Formula & Space group & Method & Shear modulus μ [GPa] & Young's modulus [GPa] & Poisson ratio (ν) & Density ρ [g cm⁻³] & B [GPa] & A$_U$ \\
\hline
ThCrB$_4$ & #55 & r2SCAN & 188 & 436 & 0.16 & 8.43 & 214 & 0.25 \\
YAuZn$_2$ & #63 & r2SCAN & 32.0 & 86.4 & 0.35 & 9.22 & 94.4 & 0.99 \\
Ba$_4$Ag$_4$Si$_2$Te$_9$ & #55 & r²SCAN+rVV10 & 19.9 & 50.9 & 0.28 & 6.01 & 39.0 & 0.10 \\
HoAu$_4$ & #87 & r2SCAN & 31.7 & 87.9 & 0.39 & 16.8 & 130 & 1.4 \\
Cu$_6$ZnO$_8$ & #225 & r2SCAN & 35.5 & 98.7 & 0.39 & 5.22 & 152 & 0.11 \\
ZnInAlTe3Se & P1 & r²SCAN+rVV10 & 20.1 & 50.8 & 0.27 & 5.26 & 35.8 & 1.0 \\
Sc$_2$CuIn$_8$ & #123 & r2SCAN & 19.9 & 54.3 & 0.36 & 7.27 & 66.2 & 0.36 \\
Cs$_3$(B$_{12}$H$_{12}$)I & #166 & r2SCAN & 7.9 & 19.8 & 0.24 & 2.78 & 12.8 & 0.50 \\